formula  space group  system  functional  remark  energy relative to the unstrained cell [meV/atom]  uniaxial stress, positive in tension [GPa]
Mg$_3$RhGa$_2$  No. 71  [100] axis strained uniaxially by -2%  MACE-MPA-0 (machine-learned potential)  doubtful: it relaxed to a cell whose proportions differ from the given one's by over 8%  1.497  -1.390